crystal & symmetry & case & functional & remark & calculated E_gap [eV] & experimental value \\
\hline
GeBrF3 & Cmc2_1 & external pressure of 3 GPa & HSE06+D3 & - & 5.17 & - \\
Sn2TiS4Se2 & Cm & at the lattice parameters of ZrSn2S4Se2 & CAM-B3LYP & - & 3.59 & - \\
PuSi3 & P4/mmm & - & HISS & - & 0.00 & - \\
Cu4Ca3Sr & P3m1 & - & MS-PBEl & - & 0.00 & - \\
Al4S4SeTe & C2/m & - & DFT (PBEsol) & - & 0.49 & - \\
Al2U & Fd-3m & - & r2SCAN+SOC & - & 0.00 & band gap 0 eV (a metal, no gap) \\
Ni4RhTa & F-43m & - & r2SCAN meta-GGA & - & 0.00 & - \\
C6H4BCl3N2S & C2/m & - & DD-r2SCANH & - & 4.16 & - \\
Lu3CuGeS7 & P63 & - & HSE06 hybrid DFT & - & 2.75 & - \\
Al3Fe4Mn & P4/mmm & +2% strain along [001], no Poisson relaxation & HISS & doubtful: the cell isn't fully relaxed & 0.00 & - \\
SnCdN2 & I4_1/amd & - & mBEEF & - & 0.00 & - \\
C20H16Br4InS8Se8 & P-1 & - & BEEF-vdW & - & 0.00 & - \\
BiNa2RbFr3As & P3m1 & at the lattice parameters of Cs3RbNa2BiAs & HSE12s & - & 0.34 & - \\
BaBPO5 & P3221 & - & LC-ωPBE & - & 13.24 & - \\
Ir3FeHf2 & Cmmm & +1.5% strain along [001], no Poisson relaxation & HSE06 hybrid DFT & - & 0.00 & - \\
MoLi6O6 & R-3 & - & DFT (PBEsol) & - & 2.72 & - \\
GaHg2CuSe4 & Fmm2 & - & DFT-LDA & - & 0.00 & - \\
Ag2Te2Se & C2/m & biaxially strained by -4.5% in the (001) plane & LAK & - & 0.00 & - \\
Ta2CdO6 & P4_2/mnm & - & HSE06 hybrid DFT & - & 4.19 & - \\
ZrAl2BaO6 & P4/mmm & - & HSEsol & - & 3.01 & - \\
Al4AgCo2Ir & R-3m & - & HSE06 hybrid DFT & - & 0.00 & - \\
LaMg2Ba & Fm-3m & - & HSE06 hybrid DFT & - & 0.00 & - \\
HfCs2O3 & Cmce & - & DD-RSH-CAM & - & 6.72 & - \\
Cu5AuPt4 & P4/mmm & - & r2SCAN meta-GGA & - & 0.00 & - \\
TaLiO3 & Pnma & external pressure of 6 GPa & DFT (PBEsol) & - & 2.97 & TaLiO3 (R3c) at ambient pressure: band gap 4.7 eV \\
CuPd2Sb & Immm & - & DFT-LDA & - & 0.00 & - \\
C8H18N2Te4 & C2/m & at 0.5 GPa & HSE06+D3(BJ) & - & 1.10 & - \\
rock-salt ZrS & Fm-3m & - & HSE06 hybrid DFT & - & 0.00 & band gap 0 eV (NaCl type, a metal, no gap) \\
C4H24Cl2N8NiO8Se4 & P-1 & on the lattice of C4H24Cl2N8NiO8S4 & revPBE0 & - & 4.87 & - \\
NaInSbH & P63mc & on the lattice of NaInAsH & HSE06 hybrid DFT & - & 1.13 & - \\
VSe & P6_3/mmc & +2.4% strain along [1-100], no Poisson relaxation & DFT-LDA & not the ground state & 0.00 & - \\
WSr2O4 & I4/mmm & biaxially strained by +1% in the (100) plane & vdW-DF3-opt2 & - & 0.00 & - \\